DFT results

Crystal	Space group	System	Theory	Result
C6H5N3OS	P21	at 6 GPa	HSE06+D3(BJ)	calculated smallest valence-to-conduction band gap at the same k-point 3.256 eV; direction-averaged hole mass mh (harmonic mean) 2.652 m₀
Gd2CN2O2	P-3m1, #164	+1.5% biaxial strain parallel to (0001)	PBEsol+SOC	direction-averaged hole mass mh (harmonic mean) 3.265 m₀; maximum local spin moment 6.739 μB; largest single-atom μ_orb (magnitude) 0.015 μB